| crystal | symmetry | theory | CIE 1976 lightness | CIE 1976 a* coordinate | CIE 1976 b* coordinate | metric chroma C*ab |
|---|---|---|---|---|---|---|
| BaNiZnGa2 | P4/mmm | r2SCAN | 82 | -1 | 3 | 3 |
| Li3Ba2CdBi4 | P-4m2 | r2SCAN+rVV10 | 67 | 0.00 | -10 | 10 |
| TaRu3 | Pm-3m | r2SCAN | 78 | 11 | -10 | 15 |
| Hf3Zr4P8 | C2/m | r2SCAN | 69 | 5 | 6 | 8 |
| TiSe | Pnma | r2SCAN | 74 | -3 | 11 | 11 |
| ScAlGe2 | I4/mmm | r2SCAN | 83 | -2 | -1 | 2 |
| Sc2MoB6 | P6/mmm | r2SCAN | 75 | 3 | 0.00 | 3 |
| Y2Pd3Ga4 | Cmce | r2SCAN | 80 | 3 | 10 | 10 |
| Hg3Tl | Pm-3m | r2SCAN | 73 | -2 | -17 | 17 |
| Pt5In | C2/m | r2SCAN | 85 | 1 | 5 | 5 |
| Sc5MgRu4 | P4/mmm | r2SCAN | 73 | -2 | 4 | 4 |
| Mg4RhZn | I4/mcm | r2SCAN | 85 | 1 | 6 | 6 |